PBEsol on r²SCAN geometries gives the recoil ejection of GaF from the surface of rearranged form of amorphous InGaZnO4 with OH, then modified (added HF: 0.9 per nm²) (kick along the outward normal to the group GaF as a whole, which has 4 Ga-O bonds to the surface and whose Ga lies 1.70 Å below the highest atom, 1.16 nm² cell at 0 K) (remark: not checked against measurements; a learned potential made the glass) a neutral GaF removal energy at frozen geometry of 8.37 eV.

PBEsol on r²SCAN geometries gives the recoil ejection of Br from the surface of surface obtained by adding 8.4 Br atoms per nm² to bare Cu(110) (kick along the outward normal to the Br atom, which has 2 Br-Cu bonds to the surface and is outermost, 0.72 nm² cell at 0 K) (remark: the same calculation in r2SCAN missed its lab check on differences between elements' cohesive energies) an energy cost of removing a neutral bromine atom with all atomic positions fixed of 3.18 eV.